According to DFT-PBEsol, the orthorhombic Pd$_{3}$Se (100) surface [#63] (slab thickness = 7.7 Å) has an electron work function of 4.4 eV.
According to DFT-r2SCAN, the tetragonal Sr$_{2}$Ag (101) surface [#140] (slab thickness = 7.9 Å) has an electron work function of 2.5 eV.
According to r2SCAN+SOC, the hexagonal Mg$_{3}$Ir$_{2}$PtIn$_{3}$ (10-10) surface [#189] (slab thickness = 13.2 Å) has an electron work function of 4.1 eV.
At the DFT-HSE06 level, the (11-20) surface of Cr2TaNbC4 [R-3m] (4.6 Å film) shows an electron work function of 4.3 eV.